Calculated properties

Calculations on the solute Pd on the (100) surface of Cu (Fm-3m) (unreconstructed, with the step along [011], on the vicinal (9 -1 1) surface with terraces 11.4 Å wide, one Pd per 7.6 Å of step, with Pd in place of a top-layer Cu atom at the step's foot) with DFT-PBEsol yield a height above the unrelaxed step edge of -1.64 Å, an offset from the unrelaxed step edge towards the lower terrace of 1.35 Å and a shortest Pd-Cu distance of 2.53 Å.

With rev-vdW-DF2//r²SCAN+rVV10, we obtain for the ligand transfer F* + Al(CH3)3 → CH3* + AlF(CH3)2, which hands CH3 to a top Y atom (originally bonded to 3 O and 3 F) on bixbyite-structure Y$_{2}$O$_{3}$(111) fluorinated to 3.1 F per nm² (1.94 nm² cell) (remark: r2SCAN+rVV10 missed its lab check on barriers; a higher saddle may lie on the way; a lower path may exist; the barrier may be largely the molecule's release from another site; the reagent may bind far more strongly at the surface's O; the saddle may be that of another motion) an activation barrier (from the adsorbed state) of 2.00 eV and an overall barrier (largest rise from any state to a later one, desorption included) of 2.49 eV.

Calculations on the clean (110) surface of rutile-phase GeO$_{2}$ following HF adsorption to a coverage of 5.6 molecules/nm² (1.07 nm² cell) with HSE06//r²SCAN+rVV10 (remark: sensitive to the slab's thickness) yield a shift of the vacuum level from the unmodified surface (against the potential deep in the slab) of -0.18 eV.

With r²SCAN ΔSCF on r²SCAN+rVV10 geometries, we obtain for an N atom (bonded to 3 H, and to Hf of the surface; donating an H bond to O) of intact adsorbed NH3 on bare monoclinic HfO2(001) (coverage 0.95 per nm²) (remark: its lab check passed, but had no case like this; the surface is metastable, as it has a lower form) a core-level N 1s binding energy (from the vacuum level of the adsorbate-free surface, calibrated to one measured line) of 406.02 eV.

With rev-vdW-DF2, we obtain for the reaction RuCp2* → Ru(Cp)* + (Cp)* on Ru(0001) precovered with 3.8 CO per nm² (1.59 nm² cell) (remark: this method missed its lab check on clean surfaces' barriers; any barrier to entering the layer is left out; the saddle is mainly another motion than the bond's breaking) an energy of the transition state relative to the gas-phase reactant of -0.12 eV.

With ωB97M-V//ωB97X-D3(BJ), we obtain for gaseous V(tBu)Cl3 (name: (tert-butyl)trichlorovanadium) a V 3d share of the orbital emptied by vertical ionization of 76 %, a Cl 3p share of the orbital emptied by vertical ionization of 20 % and a root-mean-square radius of the orbital emptied by vertical ionization of 1.3 Å.

With DFT-r2SCAN, we obtain for interstitial O near the interface of amorphous Al2O3 on amorphous InGa3Zn2O8 (2.2 Å into the amorphous InGa3Zn2O8 from interface 1, bonded to 1 Al + 1 In + 1 Zn at charge +2, bonded to 2 Al + 1 Ga + 1 Zn at charge -2) (remark: one site in one model; includes a wider rearrangement of the stack; the defect moves or rebonds away from this site; not converged with the cell's size; its depth differs with its charge; the same calculation in HSE06 missed its lab check) an effective correlation energy U (charge 0) of 1.28 eV and an effective correlation energy U (charge -1) of -1.59 eV.

With G0W0@ωB97X-D3(BJ)//ωB97X-D3(BJ), we obtain for gaseous HfCl2(NMe2) (name: dichloro(dimethylamido)hafnium) (remark: not checked against measurements) a binding energy of occupied level 7 (counted from the highest, with levels of like energy grouped) of 12.5 eV, a binding energy of occupied level 8 (counted from the highest, with levels of like energy grouped) of 13.3 eV, a binding energy of occupied level 9 (counted from the highest, with levels of like energy grouped) of 13.7 eV, a binding energy of occupied level 10 (counted from the highest, with levels of like energy grouped) of 14.5 eV, a binding energy of occupied level 11 (counted from the highest, with levels of like energy grouped) of 15.7 eV and a binding energy of occupied level 12 (counted from the highest, with levels of like energy grouped) of 16.0 eV.

With LAK on r²SCAN geometries, we obtain for a Zn atom (bonded to 4 O; 3.23 Å from the defect) at an O vacancy with one H 2.9 Å away (charge -1; as H on metal; the missing O was bonded to 4 Zn; the metals nearest to the vacant site are Zn at 1.5 Å, Zn at 1.6 Å, Zn at 1.8 Å, Zn at 2.3 Å and Zn at 3.2 Å) in amorphous In-Zn oxide (In:Zn = 1:2) (remark: such values missed their lab check; a learned potential made the glass; it may ionize in a larger cell; metals trap two of the electrons, and in HSE06 such forms are almost never as stable as charge +1) a quadrupole coupling C_Q of ⁶⁷Zn of 36.0 MHz.

Calculations on an O atom (bonded to 2 In and 2 Zn; 3.34 Å from the defect) at an O vacancy with one H 3.0 Å away (charge -1; as H on metal; the missing O was bonded to 1 Ga and 2 Zn; the metals nearest to the vacant site are Ga at 1.6 Å, Zn at 1.7 Å, Zn at 2.0 Å, Zn at 3.0 Å and Zn at 3.2 Å) in amorphous indium gallium zinc oxide with an atomic ratio of In:Ga:Zn = 5:1:3 with DFT-r2SCAN (remark: such values missed their lab check; a learned potential made the glass; it may ionize in a larger cell; metals trap two of the electrons, and in HSE06 such forms are almost never as stable as charge +1; the sign means little, as η is near 1) yield a quadrupole coupling C_Q of ¹⁷O of 1.64 MHz and a field-gradient asymmetry η of 0.99.

Calculations on a C atom (in C2H6N; bonded to 3 H and N; one of 2 alike) of the adsorbed product of the step Hf(NMe2)4 → Hf(NMe2)3* + NMe2* on clean Ta(110) (coverage 0.81 per nm²) with r²SCAN on r²SCAN+rVV10 geometries (remark: the product may have lower forms) yield a Bader charge of C (ground state) of 0.34 e, a Bader charge of C (with the core hole, counting its charge) of -0.79 e, an adsorbate's gain of Bader electrons with the core hole (which overstates the charge transfer) of 0.57 and a range of the initial-state C 1s shifts over the like atoms (highest less lowest) of 0.20 eV.

With r²SCAN with a full core hole, we obtain for an O atom (neighbours Ga at 1.82 Å (which has 4 O), Ga at 1.84 Å (4 O), In at 2.25 Å (6 O)) in amorphous In-Ga-Zn oxide (In:Ga:Zn = 2:3:1) (defect-free, quenched sample 3, 1 eV broadening, energy scale calibrated to ZnO's measured peak) (remark: not checked against measurements; a learned potential made the glass) a peak cross-section of the O K-edge absorption (1st of 2 peaks) of 1.07 Mb and a peak cross-section of the O K-edge absorption (2nd of 2 peaks) of 0.88 Mb.